First-principles data

| formula | case | theory | remark | result |
|---|---|---|---|---|
| amorphous In-Ga-Zn oxide (In:Ga:Zn = 3:1:1) | In atom (bonded to 6 O at 2.07 to 2.40 Å), defect-free, quenched sample 8 | r2SCAN with semicore states | such values missed their lab check, which had only other elements; a learned potential made the glass | quadrupole coupling C_Q of ¹¹⁵In 139 MHz |
| amorphous InGaZnO4 with a low mass density of 5.24 g cm⁻³ | In atom (bonded to 4 O; 3.83 Å from the defect) at an O vacancy with one H 2.8 Å away (charge -1; as H on metal; the missing O was bonded to 2 Ga and 2 Zn; the metals nearest to the vacant site are Ga at 1.5 Å, Ga at 1.6 Å, Zn at 2.5 Å, Zn at 2.8 Å and Ga at 3.6 Å) | HSE06 on r2SCAN geometries | such values missed their lab check, which had only other elements; a learned potential made the glass; metals trap two of the electrons, and in HSE06 such forms are almost never as stable as charge +1 | quadrupole coupling C_Q of ¹¹⁵In -473 MHz |
| amorphous In-Zn oxide (In:Zn = 2:1) | In atom (bonded to 5 O and 1 H; to 5 O without the defect; 1.98 Å from the defect) at two interstitial H from a split H2 (charge 0; as one H on metal and a hydroxyl; the metals nearest to either H are Zn at 1.8 Å, In at 2.0 Å, Zn at 2.5 Å, In at 2.6 Å and In at 2.6 Å) | DFT (r2SCAN) | such values missed their lab check, which had only other elements; a learned potential made the glass | quadrupole coupling C_Q of ¹¹⁵In -134 MHz; field-gradient asymmetry η 0.49 |
| a-In2O3 | In atom (bonded to 5 O; to 6 O without the defect; 2.77 Å from the defect) at interstitial H (charge -1; as a hydroxyl; nearest metals In at 2.6 Å, In at 2.7 Å, In at 2.7 Å, In at 2.8 Å and In at 2.9 Å) | LAK on r2SCAN geometries | such values missed their lab check, which had only other elements; a learned potential made the glass; it may ionize in a larger cell; metals trap two of the electrons, and in HSE06 such forms are almost never as stable as charge +1; includes a lasting rearrangement of the glass | quadrupole coupling C_Q of ¹¹⁵In -157 MHz |
| amorphous In-Ga-Zn-O (In:Ga:Zn = 3:2:1) | In atom (bonded to 6 O at 2.06 to 2.32 Å), defect-free, melt-quenched sample 7 | LAK on r2SCAN geometries | such values missed their lab check, which had only other elements; a learned potential made the glass | quadrupole coupling C_Q of ¹¹⁵In 222 MHz |
| amorphous indium-gallium oxide (3:1 In:Ga) | In atom (bonded to 5 O; to 6 O without the defect; 2.49 Å from the defect) at an O vacancy (charge +2; the missing O was bonded to 2 In and 1 Ga; nearest metals Ga at 2.1 Å, In at 2.5 Å, In at 2.7 Å, In at 3.1 Å and In at 3.2 Å) | LAK on r2SCAN geometries | such values missed their lab check, which had only other elements; a learned potential made the glass | quadrupole coupling C_Q of ¹¹⁵In -277 MHz |
| amorphous indium-gallium oxide (2:1 In:Ga) | In atom (bonded to 5 O at 2.07 to 2.13 Å), defect-free, melt-quenched sample 8 | LAK on r2SCAN geometries | such values missed their lab check, which had only other elements; a learned potential made the glass; the sign means little, as η is near 1 | quadrupole coupling C_Q of ¹¹⁵In 147 MHz |
| amorphous indium-zinc oxide (5:1 In:Zn) | In atom (bonded to 6 O; 3.64 Å from the defect) at an O vacancy holding one H (charge -1; as H on metal; the missing O was bonded to 3 In; nearest metals In at 1.7 Å, In at 1.9 Å, In at 2.3 Å, Zn at 3.0 Å and In at 3.8 Å) | LAK on r2SCAN geometries | such values missed their lab check, which had only other elements; a learned potential made the glass; it may ionize in a larger cell; metals trap two of the electrons, and in HSE06 such forms are almost never as stable as charge +1 | quadrupole coupling C_Q of ¹¹⁵In 123 MHz |
| amorphous indium-gallium oxide (1:1 In:Ga) | In atom (bonded to 6 O at 2.15 to 2.34 Å), defect-free, melt-quenched sample 6 | LAK on r2SCAN geometries | such values missed their lab check, which had only other elements; a learned potential made the glass; the sign means little, as η is near 1 | quadrupole coupling C_Q of ¹¹⁵In -151 MHz |